Calculated properties

crystal & symmetry & theory & remark & result \\
\hline
GaScZnSeS2Te & P1 & PBEsol & - & static εr 11.6 \\
Sn2Pb2SeSTe2 & Pm & DD-RSH-CAM+SOC & doubtful: the gap is so narrow that the bands may be crossed or inverted & calculated Eg (direct) 0.102 eV \\
AlIn2P3 & Cm & PBEsol & - & bulk modulus 60 GPa \\
NbSnK2O6 & Fm-3m & PET-OMAD-S (machine-learned potential) & - & bulk modulus 150 GPa \\